Ni at the Σ13 (510)[001] symmetric tilt grain boundary in fcc Cu, substituting for Cu 1.5 Å from the boundary plane, one solute atom per 0.98 nm² / r2SCAN (remark: this method missed its lab check) / segregation energy ΔE_seg from a bulk Cu substitutional site (negative if bound) 0.03 eV
a-InGaZnO4, In atom (neighbours O at 2.08, 2.10, 2.23, 2.26 and 2.28 Å; nearest metal Zn at 3.03 Å; 6.22 Å from the defect) at an O vacancy holding one H (charge 0; as H on metal; the missing O was bonded to 1 Ga and 2 Zn; nearest metals Ga at 1.9 Å, Zn at 1.9 Å, Zn at 2.2 Å, Zn at 3.4 Å and Ga at 3.8 Å) / HSE06 on r2SCAN geometries (remark: a learned potential made the glass; it may ionize in a larger cell; this form is never the stable one in HSE06) / s-like net spin within the atom's PAW radius 0.002 electrons / p spin population ρp inside the atom's PAW sphere 0.000 electrons / d component of the site-projected spin magnetisation (PAW sphere) 0.000 electrons